First-principles data

Crystal	Space group	System	Functional	Result
CdCl$_{8}$Co$_{2}$K	No. 2	-	r²SCAN+U+rVV10	volume 25.0 Å³ per atom
C$_{10}$H$_{16}$Cl$_{4}$CuN$_{2}$	No. 1	-	HSE06	theoretical minimum vertical gap between the valence and conduction bands 3.05 eV
PtRhSn$_{2}$Zn$_{3}$	No. 194	-	r²SCAN	Rh 4d partial density of states at the Fermi level per eV per Rh atom 0.43; Pt 5d partial density of states at the Fermi level per eV per Pt atom 0.19; Zn 3d partial density of states at the Fermi level per eV per Zn atom 0.009; Sn 5s partial density of states at the Fermi level per eV per Sn atom 0.064; Sn 5p partial density of states at the Fermi level per eV per Sn atom 0.43
Al$_{2}$La$_{3}$Pt$_{4}$	No. 12	-	r²SCAN	average atomic basin volume of lanthanum from Bader analysis 22.4 Å³; average atomic basin volume of platinum from Bader analysis 28.6 Å³; average atomic basin volume of aluminum from Bader analysis 10.2 Å³
Ni$_{2}$PdSi$_{2}$	No. 127	-	r²SCAN	NN Ni–Si separation 2.35 Å; NN Pd–Si separation 2.49 Å
ordered HgSe$_{0.5}$S$_{0.5}$	No. 115	-	r²SCAN+rVV10	volume 27.3 Å³ per atom
URhGe (uranium rhodium germanium)	No. 62	-	r²SCAN	U 6d partial density of states at the Fermi level per eV per U atom 0.26; U 5f partial density of states at the Fermi level per eV per U atom 1.22; Rh 4d partial density of states at the Fermi level per eV per Rh atom 0.33; Ge 4s partial density of states at the Fermi level per eV per Ge atom 0.015; Ge 4p partial density of states at the Fermi level per eV per Ge atom 0.29
Y3Mg3Ir2Pd	P-62m	193Ir Mössbauer spectrum	r²SCAN	chemical isomer shift of Ir relative to iridium metal 2.16 mm/s
ordered TiNBr$_{0.5}$Cl$_{0.5}$	No. 25	-	HSE06	theoretical band gap 1.60 eV
Ba$_{2}$CaCuF$_{14}$Mo$_{2}$	No. 15	-	r²SCAN+U	onset of opposite-spin states below the top of the valence band 1.36 eV; fully spin-polarised energy range at the bottom of the conduction band 3.53 eV
BaIrMg$_{3}$	No. 221	-	r²SCAN	Ba 5d partial density of states at the Fermi level per eV per Ba atom 1.12; Ir 5d partial density of states at the Fermi level per eV per Ir atom 0.19
Ir$_{3}$Nb$_{3}$Rh$_{2}$	No. 47	-	r²SCAN	colour parameter L* 83; redness (a*) -1; CIELAB b* 0.00; CIE 1976 a,b chroma 1